Within HSE06 on r²SCAN geometries, a Ga atom (neighbours O at 1.83, 1.88 and 1.90 Å; H at 1.61 Å; nearest metal Zn at 2.86 Å; 1.61 Å from the defect) at an O vacancy holding one H (charge 0; as H on metal; the missing O was bonded to 2 Ga and 2 Zn; nearest metals Ga at 1.8 Å, Ga at 1.8 Å, Zn at 2.3 Å, Zn at 2.3 Å and Zn at 3.5 Å) in amorphous GaZnO_x (Ga/Zn = 1/1) (remark: not checked against measurements; a learned potential made the glass; this method's Ga and In couplings were 30 to 70% too small in two measured radicals; the isotropic part lacks core polarization; this form is never the stable one in HSE06) is found to have an isotropic ⁶⁹Ga hyperfine interaction A_iso of -20.3 MHz, a gallium-69 principal hyperfine value of least magnitude of -6.4 MHz, a ⁶⁹Ga HFC tensor principal value of intermediate magnitude of -26.2 MHz and a ⁶⁹Ga hyperfine principal value (largest in magnitude) of -28.2 MHz. Within r2SCAN, a Ga atom (neighbours O at 1.82, 1.82 and 1.86 Å; nearest metal Ga at 2.63 Å; 2.13 Å from the defect) at an O vacancy (charge +1; the missing O was bonded to 2 Ga and 1 Zn; nearest metals Ga at 1.1 Å, Ga at 2.1 Å, Zn at 2.4 Å, Zn at 3.1 Å and Zn at 3.6 Å) in amorphous multicomponent oxide with In, Ga and Zn cations in a mole ratio of 1:3:6 (remark: not checked against measurements; a learned potential made the glass; this method's Ga and In couplings were 30 to 70% too small in two measured radicals; the isotropic part lacks core polarization; this form is never the stable one in HSE06) is found to have an isotropic ⁶⁹Ga hyperfine interaction A_iso of 693 MHz, a gallium-69 principal hyperfine value of least magnitude of 629 MHz, a ⁶⁹Ga HFC tensor principal value of intermediate magnitude of 634 MHz and a ⁶⁹Ga hyperfine principal value (largest in magnitude) of 816 MHz. A Ga atom (neighbours O at 1.82, 1.92 and 1.96 Å; nearest metal Zn at 3.07 Å; 1.81 Å from the defect) with the most spin in its sphere at an O vacancy holding one H (charge 0; as H on metal; the missing O was bonded to 1 In, 1 Ga and 1 Zn; nearest metals Zn at 1.8 Å, Ga at 1.8 Å, In at 2.5 Å, Ga at 3.1 Å and Zn at 3.2 Å) in amorphous multicomponent oxide with In, Ga and Zn cations in a mole ratio of 1:3:2 was studied in LAK on r²SCAN geometries (remark: not checked against measurements; a learned potential made the glass; the isotropic part lacks core polarization; this form is never the stable one in HSE06), where its isotropic ⁶⁹Ga hyperfine interaction A_iso equals 2949 MHz, its gallium-69 principal hyperfine value of least magnitude equals 2872 MHz, its ⁶⁹Ga HFC tensor principal value of intermediate magnitude equals 2873 MHz and its ⁶⁹Ga hyperfine principal value (largest in magnitude) equals 3101 MHz. A Ga atom (neighbours O at 1.83, 1.84, 1.86 and 1.88 Å; nearest metal Zn at 2.99 Å; 3.95 Å from the defect) at an O vacancy (charge +1; the missing O was bonded to 2 Ga and 1 Zn; nearest metals Ga at 1.6 Å, Zn at 1.7 Å, Ga at 2.1 Å, Zn at 3.6 Å and Zn at 3.6 Å) in a-InGaZnO4 cooled at a rate of 3 × 10¹² K/s was studied in LAK on r²SCAN geometries (remark: not checked against measurements; a learned potential made the glass; the isotropic part lacks core polarization; this form is never the stable one in HSE06), where its isotropic ⁶⁹Ga hyperfine interaction A_iso equals 37.2 MHz, its gallium-69 principal hyperfine value of least magnitude equals 34.3 MHz, its ⁶⁹Ga HFC tensor principal value of intermediate magnitude equals 34.7 MHz and its ⁶⁹Ga hyperfine principal value (largest in magnitude) equals 42.7 MHz. A Ga atom (neighbours O at 1.81, 1.87, 1.91 and 1.94 Å; nearest metal Ga at 3.11 Å; 2.3 Å from the defect) at interstitial H (charge 0; as H on metal; nearest metals Ga at 2.0 Å, Ga at 2.1 Å, Ga at 2.3 Å, Ga at 2.5 Å and Ga at 3.0 Å) in amorphous GaZnO_x (Ga/Zn = 5/1) was studied in HSE06 on r²SCAN geometries (remark: a learned potential made the glass; this method's Ga and In couplings were 30 to 70% too small in two measured radicals; the isotropic part lacks core polarization; this form is never the stable one in HSE06), where its isotropic ⁶⁹Ga hyperfine interaction A_iso equals -71.7 MHz, its gallium-69 principal hyperfine value of least magnitude equals -69.2 MHz, its ⁶⁹Ga HFC tensor principal value of intermediate magnitude equals -71.3 MHz and its ⁶⁹Ga hyperfine principal value (largest in magnitude) equals -74.6 MHz. Within LAK on r²SCAN geometries, a Ga atom (neighbours O at 1.85, 1.87, 1.93 and 1.95 Å; H at 1.77 Å; nearest metal Ga at 3.02 Å; 1.77 Å from the defect) at interstitial H (charge 0; as H on metal; nearest metals Ga at 1.8 Å, Ga at 1.9 Å, Ga at 2.4 Å, Ga at 2.9 Å and Ga at 3.0 Å) in glassy Ga2O3 (remark: a learned potential made the glass; the structure isn't a minimum in HSE06; the isotropic part lacks core polarization; this form is never the stable one in HSE06) is found to have an isotropic ⁶⁹Ga hyperfine interaction A_iso of 122 MHz, a gallium-69 principal hyperfine value of least magnitude of 90.0 MHz, a ⁶⁹Ga HFC tensor principal value of intermediate magnitude of 94.0 MHz and a ⁶⁹Ga hyperfine principal value (largest in magnitude) of 183 MHz. Within HSE06 on r²SCAN geometries, a Ga atom (neighbours O at 1.87, 1.89 and 1.90 Å; nearest metal Ga at 3.06 Å; 1.75 Å from the defect) with the most spin in its sphere at an O vacancy (charge +1; the missing O was bonded to 1 In and 2 Ga; nearest metals Ga at 1.8 Å, Ga at 2.0 Å, In at 3.1 Å, Ga at 3.2 Å and Zn at 3.3 Å) in amorphous multicomponent oxide with In, Ga and Zn cations in a mole ratio of 1:4:1 (remark: not checked against measurements; a learned potential made the glass; this method's Ga and In couplings were 30 to 70% too small in two measured radicals; the isotropic part lacks core polarization; this form is never the stable one in HSE06) is found to have an isotropic ⁶⁹Ga hyperfine interaction A_iso of 2810 MHz, a gallium-69 principal hyperfine value of least magnitude of 2737 MHz, a ⁶⁹Ga HFC tensor principal value of intermediate magnitude of 2739 MHz and a ⁶⁹Ga hyperfine principal value (largest in magnitude) of 2954 MHz. A Ga atom (neighbours O at 1.82, 1.84 and 1.86 Å; nearest metal Zn at 2.81 Å; 1.65 Å from the defect) with the most spin in its sphere at an O vacancy (charge +1; the missing O was bonded to 1 In, 1 Ga and 1 Zn; nearest metals Ga at 1.7 Å, In at 2.0 Å, Zn at 2.3 Å, In at 3.2 Å and Zn at 3.4 Å) in amorphous multicomponent oxide with In, Ga and Zn cations in a mole ratio of 4:2:3 was studied in LAK on r²SCAN geometries (remark: not checked against measurements; a learned potential made the glass; the isotropic part lacks core polarization; this form is never the stable one in HSE06), where its isotropic ⁶⁹Ga hyperfine interaction A_iso equals 1121 MHz, its gallium-69 principal hyperfine value of least magnitude equals 1055 MHz, its ⁶⁹Ga HFC tensor principal value of intermediate magnitude equals 1058 MHz and its ⁶⁹Ga hyperfine principal value (largest in magnitude) equals 1251 MHz. A Ga atom (neighbours O at 1.82, 1.84, 1.86 and 1.90 Å; nearest metal Zn at 2.82 Å; 3.23 Å from the defect) at an O vacancy (charge +1; the missing O was bonded to 2 Ga and 1 Zn; nearest metals Zn at 1.6 Å, Ga at 1.7 Å, Ga at 2.7 Å, Ga at 3.2 Å and Ga at 3.5 Å) in amorphous GaZnO_x (Ga/Zn = 2/1) was studied in r2SCAN (remark: not checked against measurements; a learned potential made the glass; this method's Ga and In couplings were 30 to 70% too small in two measured radicals; the isotropic part lacks core polarization; this form is never the stable one in HSE06), where its isotropic ⁶⁹Ga hyperfine interaction A_iso equals -28.7 MHz, its gallium-69 principal hyperfine value of least magnitude equals -27.9 MHz, its ⁶⁹Ga HFC tensor principal value of intermediate magnitude equals -28.4 MHz and its ⁶⁹Ga hyperfine principal value (largest in magnitude) equals -29.8 MHz. Within r2SCAN, a Ga atom (neighbours O at 1.87, 1.89 and 1.91 Å; nearest metal Ga at 3.12 Å; 1.83 Å from the defect) with the most spin in its sphere at an O vacancy (charge +1; the missing O was bonded to 2 In and 2 Ga; nearest metals Ga at 1.8 Å, Ga at 2.1 Å, In at 2.2 Å, In at 2.5 Å and Zn at 3.3 Å) in amorphous multicomponent oxide with In, Ga and Zn cations in a mole ratio of 2:3:1 (remark: not checked against measurements; a learned potential made the glass; this method's Ga and In couplings were 30 to 70% too small in two measured radicals; the isotropic part lacks core polarization; this form is never the stable one in HSE06) is found to have an isotropic ⁶⁹Ga hyperfine interaction A_iso of 2271 MHz, a gallium-69 principal hyperfine value of least magnitude of 2213 MHz, a ⁶⁹Ga HFC tensor principal value of intermediate magnitude of 2217 MHz and a ⁶⁹Ga hyperfine principal value (largest in magnitude) of 2382 MHz. Within r2SCAN, a Ga atom (neighbours O at 1.84, 1.85, 1.86 and 2.03 Å; nearest metal Ga at 2.82 Å; 1.96 Å from the defect) at an O vacancy holding one H (charge 0; as H on metal; the missing O was bonded to 2 In, 1 Ga and 1 Zn; nearest metals Zn at 1.9 Å, Ga at 2.0 Å, In at 2.1 Å, In at 2.2 Å and Ga at 3.7 Å) in amorphous multicomponent oxide with In, Ga and Zn cations in a mole ratio of 3:1:2 (remark: not checked against measurements; a learned potential made the glass; it may ionize in a larger cell; this method's Ga and In couplings were 30 to 70% too small in two measured radicals; the isotropic part lacks core polarization; this form is never the stable one in HSE06) is found to have an isotropic ⁶⁹Ga hyperfine interaction A_iso of 122 MHz, a gallium-69 principal hyperfine value of least magnitude of 112 MHz, a ⁶⁹Ga HFC tensor principal value of intermediate magnitude of 114 MHz and a ⁶⁹Ga hyperfine principal value (largest in magnitude) of 141 MHz. Within r2SCAN, a Ga atom (neighbours O at 1.85, 1.85, 1.86 and 1.93 Å; nearest metal Ga at 3.05 Å; 4.61 Å from the defect) at an O vacancy (charge +1; the missing O was bonded to 1 In and 2 Ga; nearest metals Ga at 1.8 Å, Ga at 2.0 Å, In at 2.1 Å, Ga at 3.6 Å and Ga at 3.6 Å) in amorphous InGaO_x (In/Ga = 1/5) (remark: not checked against measurements; a learned potential made the glass; this method's Ga and In couplings were 30 to 70% too small in two measured radicals; the isotropic part lacks core polarization; this form is never the stable one in HSE06) is found to have an isotropic ⁶⁹Ga hyperfine interaction A_iso of 58.4 MHz, a gallium-69 principal hyperfine value of least magnitude of 55.5 MHz, a ⁶⁹Ga HFC tensor principal value of intermediate magnitude of 56.0 MHz and a ⁶⁹Ga hyperfine principal value (largest in magnitude) of 63.7 MHz. A Ga atom (neighbours O at 1.80, 1.80 and 1.87 Å; nearest metal In at 2.99 Å; 2.08 Å from the defect) at an O vacancy (charge +1; the missing O was bonded to 1 In and 2 Ga; nearest metals Ga at 1.8 Å, Ga at 2.1 Å, In at 2.6 Å, Ga at 3.3 Å and Zn at 3.6 Å) in amorphous multicomponent oxide with In, Ga and Zn cations in a mole ratio of 3:2:1 was studied in HSE06 on r²SCAN geometries (remark: not checked against measurements; a learned potential made the glass; it may ionize in a larger cell; this method's Ga and In couplings were 30 to 70% too small in two measured radicals; the isotropic part lacks core polarization; this form is never the stable one in HSE06), where its isotropic ⁶⁹Ga hyperfine interaction A_iso equals 329 MHz, its gallium-69 principal hyperfine value of least magnitude equals 309 MHz, its ⁶⁹Ga HFC tensor principal value of intermediate magnitude equals 312 MHz and its ⁶⁹Ga hyperfine principal value (largest in magnitude) equals 366 MHz. A Ga atom (neighbours O at 1.80, 1.82 and 1.86 Å; nearest metal Zn at 3.03 Å; 1.72 Å from the defect) with the most spin in its sphere at an O vacancy (charge +1; the missing O was bonded to 1 In, 1 Ga and 2 Zn; nearest metals Ga at 1.7 Å, Zn at 1.8 Å, Zn at 2.0 Å, In at 2.6 Å and Zn at 3.3 Å) in amorphous In-Ga-Zn oxide (In:Ga:Zn = 5:1:6) was studied in r2SCAN (remark: not checked against measurements; a learned potential made the glass; this method's Ga and In couplings were 30 to 70% too small in two measured radicals; the isotropic part lacks core polarization; this form is never the stable one in HSE06), where its isotropic ⁶⁹Ga hyperfine interaction A_iso equals 574 MHz, its gallium-69 principal hyperfine value of least magnitude equals 527 MHz, its ⁶⁹Ga HFC tensor principal value of intermediate magnitude equals 529 MHz and its ⁶⁹Ga hyperfine principal value (largest in magnitude) equals 667 MHz. Within r2SCAN, the metal with the most spin at an O vacancy (charge +1) in amorphous InGaO_x (In/Ga = 3/1) (remark: not checked against measurements; a learned potential made the glass; this method's Ga and In couplings were 30 to 70% too small in two measured radicals; the isotropic part lacks core polarization; such forms are almost never the stable ones; some sites may ionize in a larger cell) is found to have an isotropic ⁶⁹Ga hyperfine coupling (mean over 9 sites where that is Ga) of 1560 MHz, an isotropic ⁶⁹Ga hyperfine coupling (lowest of 9 sites where that is Ga) of 991 MHz, an isotropic ⁶⁹Ga hyperfine coupling (highest of 9 sites where that is Ga) of 2249 MHz and a scatter (1σ) of the isotropic ⁶⁹Ga hyperfine coupling (over 9 sites where that is Ga) of 446 MHz. The metal with the most spin at an O vacancy (charge +1) in amorphous GaZnO_x (Ga/Zn = 1/2) was studied in r2SCAN (remark: not checked against measurements; a learned potential made the glass; this method's Ga and In couplings were 30 to 70% too small in two measured radicals; the isotropic part lacks core polarization; such forms are almost never the stable ones; some sites may ionize in a larger cell), where its isotropic ⁶⁹Ga hyperfine coupling (mean over 18 sites where that is Ga) equals 1701 MHz, its isotropic ⁶⁹Ga hyperfine coupling (lowest of 18 sites where that is Ga) equals 816 MHz, its isotropic ⁶⁹Ga hyperfine coupling (highest of 18 sites where that is Ga) equals 3578 MHz, its scatter (1σ) of the isotropic ⁶⁹Ga hyperfine coupling (over 18 sites where that is Ga) equals 643 MHz, its isotropic ⁶⁹Ga hyperfine coupling (mean over the 13 sites where it's bonded to 3 O) equals 1661 MHz and its isotropic ⁶⁹Ga hyperfine coupling (mean over the 5 sites where it's bonded to 4 O) equals 1804 MHz.